Computed values

elementary step CH3CH(CH2)CH3* → CH3C(CH2)CH3* + H* on the Al-terminated (001) surface of θ-phase CuAl2 at a preadsorbed N coverage of 8.2 nm⁻², slab cell with a surface area of 1.46 nm² by optB88-vdW//rev-vdW-DF2 (remark: the same calculation in rev-vdW-DF2 missed its lab check on clean surfaces' barriers; the layer has a lower arrangement that the search missed; the surface itself rearranges; the layer rearranges into a higher form than its reference, and a lower one may exist; the search may have missed a lower arrangement of the layer; may include a further rebuilding of the surface) → ΔΔE_TS (covered − clean, each vs. gas phase) -0.16 eV
*(CH3)3CNH2 → *(CH3)3CNH + *H on Mo(110) predosed with fluorine to 10.7 atoms nm⁻², slab cell with a surface area of 1.12 nm² by RPBE//rev-vdW-DF2 (remark: the layer has a lower arrangement that the search missed; the layer rearranges into a higher form than its reference, and a lower one may exist) → ΔΔE_TS (covered − clean, each vs. gas phase) 0.21 eV
step Ru(acac)2(CO)2* → Ru(acac)(CO)2* + acac* on an Ru(0001) slab carrying 5.0 preadsorbed H per nm², 1.59 nm² cell, acac: acetylacetonate by optB88-vdW//rev-vdW-DF2 (remark: the same calculation in rev-vdW-DF2 missed its lab check on clean surfaces' barriers; the search may have missed a lower arrangement of the layer; DFT didn't follow the whole path; the clean surface's value is doubtful) → ΔΔE_TS (covered − clean, each vs. gas phase) 0.15 eV
NbCl5* ⟶ NbCl4* + Cl* on a 7.8 nm⁻² Cl-precovered, Si-terminated NbSi2(10-12) surface, slab cell with a surface area of 1.53 nm² by RPBE//rev-vdW-DF2 (remark: the layer has a lower arrangement that the search missed; the saddle has no imaginary mode on a rigid slab; the surface itself rearranges; the layer rearranges into a higher form than its reference, and a lower one may exist; it binds differently on the clean surface) → ΔΔE_TS (covered − clean, each vs. gas phase) 5.73 eV
SiH3Cl* → SiH2Cl* + H* over Ni-terminated δ-Ni2Si(100) (axes b < a < c) in the presence of 13.4 Si per nm², slab cell with a surface area of 1.05 nm² by r2SCAN+rVV10//rev-vdW-DF2 (remark: the same calculation in rev-vdW-DF2 missed its lab check on clean surfaces' barriers; the surface itself rearranges; it binds differently on the clean surface) → ΔΔE_TS (covered − clean, each vs. gas phase) 2.12 eV
the reaction Rh(acac)(cod)* → Rh(cyclo[CH2CH2CHCHCH2CHCHCH])(acac)* + H* on Rh(211) precovered with 4.5 Si per nm², 1.78 nm² cell, acac: acetylacetonate, cod: 1,5-cyclooctadiene by r2SCAN+rVV10//rev-vdW-DF2 (remark: the same calculation in rev-vdW-DF2 missed its lab check on clean surfaces' barriers; the clean surface was searched harder than the layer; the slab's lower magnetic state isn't used; it binds differently on the clean surface) → ΔΔE_TS (covered − clean, each vs. gas phase) 0.86 eV
reaction Ir(C2H4)2(acac)* → Ir(C2H4)(acac)* + C2H4* on Ir(211) precovered with 1.6 acac per nm², 1.82 nm² cell, acac: acetylacetonate by rev-vdW-DF2 (remark: this method missed its lab check on clean surfaces' barriers; the layer has a lower arrangement that the search missed; the barrier may be too high, as the path starts above the reactants' lowest state; the layer rearranges into a higher form than its reference, and a lower one may exist; the search may have missed a lower arrangement of the layer; DFT didn't follow the whole path; the clean surface's value is doubtful) → ΔΔE_TS (covered − clean, each vs. gas phase) 1.28 eV
elementary step Ti(CH3CH(CH3)O)4* → Ti(CH3CH(CH3)O)3* + CH3CH(CH3)O* on an Cl-precovered (7.7 nm⁻²) Si-terminated C54-TiSi2(111) slab, slab cell with a surface area of 1.82 nm² by RPBE//rev-vdW-DF2 (remark: the surface itself rearranges; the layer rearranges into a higher form than its reference, and a lower one may exist; may include a further rebuilding of the surface; it binds differently on the clean surface) → ΔΔE_TS (covered − clean, each vs. gas phase) 2.22 eV
the reaction Si3H8* → SiH3SiH2* + SiH3* on Si-terminated MnP-type RhSi(011) (axes b < a < c) precovered with 10.1 F per nm², 1.58 nm² cell by optB88-vdW//rev-vdW-DF2 (remark: the same calculation in rev-vdW-DF2 missed its lab check on clean surfaces' barriers; the layer has a lower arrangement that the search missed; the surface itself rearranges; counts from the reactant's rearranged layer; the top may be too high, as its layer is in a higher form than the reactant's; may include a further rebuilding of the surface; only an estimate, as no saddle converged; it binds differently on the clean surface; the clean surface's value is doubtful) → ΔΔE_TS (covered − clean, each vs. gas phase) 0.62 eV
reaction Al(N(CH3)2)2(CH3)* → Al(N(CH3)2)(CH3)* + N(CH3)2* on Al-terminated Al3Ti(110) precovered with 8.6 C per nm², slab cell with a surface area of 1.4 nm² by r2SCAN+rVV10//rev-vdW-DF2 (remark: the same calculation in rev-vdW-DF2 missed its lab check on clean surfaces' barriers; the layer has a lower arrangement that the search missed; the surface itself rearranges; counts from the reactant's rearranged layer; may include a further rebuilding of the surface; it binds differently on the clean surface) → ΔΔE_TS (covered − clean, each vs. gas phase) -1.99 eV
SiH3N(CH3)2* → SiH2N(CH3)2* + H* on Ni-precovered Ni/Si-terminated NiSi(111) (7.8 Ni/nm²), slab cell with a surface area of 1.16 nm² by r2SCAN+rVV10//rev-vdW-DF2 (remark: the same calculation in rev-vdW-DF2 missed its lab check on clean surfaces' barriers; the clean surface's value is doubtful; it binds differently on the clean surface) → ΔΔE_TS (covered − clean, each vs. gas phase) -1.47 eV
the reaction SiHCl3* → SiHCl2* + Cl* on Si-terminated tetragonal WSi2(112) precovered with 12.9 O per nm², 1.24 nm² cell by RPBE//rev-vdW-DF2 (remark: the surface itself rearranges; may include a further rebuilding of the surface; the barrier may be too low, as DFT didn't follow the whole path; it binds differently on the clean surface) → ΔΔE_TS (covered − clean, each vs. gas phase) 1.04 eV
H loss from Si2H6* to give SiH3SiH2* and H* on the Si-terminated (110) facet of Mo3Si already carrying 17.7 F adatoms per nm², slab cell with a surface area of 1.35 nm² by RPBE//rev-vdW-DF2 (remark: the surface itself rearranges; the layer rearranges into a higher form than its reference, and a lower one may exist; it binds differently on the clean surface) → ΔΔE_TS (covered − clean, each vs. gas phase) 4.10 eV
reaction SiH2Cl2* → SiH2Cl* + Cl* on Si-terminated PtSi(011) (axes b < a < c) precovered with 6.3 Cl per nm², slab cell with a surface area of 1.58 nm² by RPBE//rev-vdW-DF2 (remark: the barrier may be too high, as the path starts above the reactants' lowest state; the surface itself rearranges; the layer rearranges into a higher form than its reference, and a lower one may exist; it binds differently on the clean surface) → ΔΔE_TS (covered − clean, each vs. gas phase) 2.62 eV
reaction Al(CH3)3* → Al(CH3)2* + CH3* on Al-terminated γ-TiAl(110) precovered with 8.8 CH3 per nm², slab cell with a surface area of 1.37 nm² by optB88-vdW//rev-vdW-DF2 (remark: the same calculation in rev-vdW-DF2 missed its lab check on clean surfaces' barriers; the layer has a lower arrangement that the search missed; the saddle has no imaginary mode on a rigid slab; the surface itself rearranges; the layer rearranges into a higher form than its reference, and a lower one may exist; the search may have missed a lower arrangement of the layer; may include a further rebuilding of the surface; the layer is metastable; it binds differently on the clean surface) → ΔΔE_TS (covered − clean, each vs. gas phase) 2.79 eV
dissociation of MoCl4* into MoCl3* and Cl* on the Si-terminated (112) surface of tetragonal MoSi2 precovered with 16.9 Si/nm², slab cell with a surface area of 1.24 nm² by rev-vdW-DF2 (remark: this method missed its lab check on clean surfaces' barriers; the layer has a lower arrangement that the search missed; the surface itself rearranges; counts from the reactant's rearranged layer; the barrier may be too low, as DFT didn't follow the whole path; the clean surface's value is doubtful) → ΔΔE_TS (covered − clean, each vs. gas phase) 0.03 eV
the reaction SiH2Cl2* → SiH2Cl* + Cl* on Si-terminated CoSi2(111) precovered with 0.7 iPr-dad per nm², 1.49 nm² cell, iPr-dad: 1,4-diisopropyl-1,4-diazabutadiene by RPBE//rev-vdW-DF2 (remark: the clean surface was searched harder than the layer; the clean surface's cell may differ in width; it binds differently on the clean surface) → ΔΔE_TS (covered − clean, each vs. gas phase) -0.21 eV
reaction (Cp)* → cyclo[CCHCHCHCH]* + H* on Si-terminated NiSi2(111) precovered with 15.6 Si per nm², slab cell with a surface area of 1.15 nm² by RPBE//rev-vdW-DF2 (remark: the barrier may be too high, as the path starts above the reactants' lowest state; the surface itself rearranges) → ΔΔE_TS (covered − clean, each vs. gas phase) 0.21 eV
SiH2I2* dissociating to SiHI2* + H* on Co/Si-terminated CoSi(100) at 1.3 iPr-amd/nm², 1.56 nm² cell, iPr-amd: N,N'-diisopropylacetamidinate by RPBE//rev-vdW-DF2 (remark: the clean surface's cell may differ in width; the clean surface's value is doubtful) → ΔΔE_TS (covered − clean, each vs. gas phase) 0.64 eV
surface reaction TaCl5* + Si* ⟶ TaCl4* + SiCl* over Si-terminated TaSi2(10-12) with 11.8 nm⁻² of preadsorbed Si, slab cell with a surface area of 1.53 nm² by r2SCAN+rVV10//rev-vdW-DF2 (remark: the same calculation in rev-vdW-DF2 missed its lab check on clean surfaces' barriers; the surface itself rearranges; the clean surface was searched harder than the layer) → ΔΔE_TS (covered − clean, each vs. gas phase) 0.31 eV